Compound  Space group  Functional  Remark  Result
FeRb2Br4  I4/mmm  hybrid DFT (HSE06)  not the ground state  largest on-site spin moment 3.719 Bohr magnetons
Na2RuClBr5  I4mm  DFT (r2SCAN)  -  largest on-site spin moment 1.432 Bohr magnetons
TiCrNaS4  Cm  DFT (LDA)  -  largest on-site spin moment 2.553 Bohr magnetons
MnBeGeSiAs4  I-4  DFT (r2SCAN)  -  largest on-site spin moment 4.250 Bohr magnetons; Be2GeSiAs4–Mn2GeSiAs4 mixing energy (I-4 endmembers as reference) 27.64 meV per atom; DOS near EF (about ±0.4 eV) 0.038 states/eV per atom; spin polarization around the Fermi energy 40.23 %